Calculated properties

According to r²SCAN+rVV10, hexafluorobutadiene adsorbed on hydroxylated monoclinic ZrO2(-111), with 4.5 bridging OH per nm² (coverage 0.75 per nm², intact) has a shortest adsorbate–surface C–Zr distance of 2.42 Å, a shortest adsorbate–surface F–Zr distance of 2.39 Å, a shortest adsorbate–surface C–O distance of 1.34 Å, a closest H···F hydrogen-bonding contact, surface O-H as donor of 1.86 Å, a maximum change in C–C bond length upon adsorption of 0.179 Å and a largest change in carbon-fluorine bond length on adsorption of 0.151 Å.